Calculated properties

Compound, Space group, Method, Result
orthorhombic K2PtSe2, Immm, r²SCAN, density 5.29 g/cm³; energy above competing phases -93 meV/atom; cohesive energy 3.57 eV/atom
rhombohedral NaBiSe2, R-3m, HSE, calculated band gap 1.69 eV
Na2NbVO6, R3, "r²SCAN, harmonic", "lowest optical phonon at Γ (negative if imaginary) by r2SCAN 182 cm⁻¹; highest phonon at Γ without the LO shift by r2SCAN 823 cm⁻¹; lowest phonon among the waves that double the cell (negative if imaginary) by r2SCAN 72 cm⁻¹; most imaginary phonon (negative, or 0 if there is none) by r2SCAN 0 cm⁻¹; top of the phonon spectrum by r2SCAN 847 cm⁻¹; mean phonon frequency by r2SCAN 367 cm⁻¹"
rhombohedral Mn2SbI, R-3m, r²SCAN+rVV10, density-of-states mass of the electrons 0.68 mₑ; electron mass in the lightest direction 0.29 mₑ; electron mass in the heaviest direction 0.34 mₑ; electrons' distance to the next band at their edge 0.85 eV; density-of-states mass of the holes 1.93 mₑ; hole mass in the lightest direction 0.57 mₑ